Simulation summary

Formula; Space group; Case; Functional; Remark; Result
SiTi₂Zn₅(1 0 0) surface; Pbam; 10.9 Å slab; DFT-r2SCAN; -; electron work function 3.51 eV
Co2SnGe; P21/c; (010) surface, 9.4 Å film; DFT (LDA); doubtful: it includes the strain energy of another functional's geometry; surface energy γ 1.74 J m-2
double perovskite IrLa₂O₆Zn(0 1 0) surface; -; 5.7 Å slab; DFT-HSE06; -; largest local spin magnetic moment μ_spin 0.526 μ_B
CoCuIn₃(112̄0) surface; P3m1; 4.4 Å slab; DFT (LDA); doubtful: it includes the strain energy of another functional's geometry; surface energy γ 1.23 J m-2
Ag₂Pd₇(101̄0) surface; P3̄1m; 8.3 Å slab; DFT-r2SCAN; -; electron work function 4.61 eV
AgCa₃In₂(1 1 0) surface; P4/mmm; 5.2 Å slab; DFT-r2SCAN; -; "mean nearest-neighbour (NN) spacing 3.109 Å; slab thickness between the outermost nuclei 3.467 Å; smallest interatomic separation 2.962 Å"
MgRhZn; I4mm; -; DFT-r2SCAN; -; "cell parameter a 3.131 Å; length of lattice vector c 9.116 Å"
O₄PbZr; I4₁/a; -; DFT-PBEsol; -; formation energy from the elements -2.16 eV atom⁻¹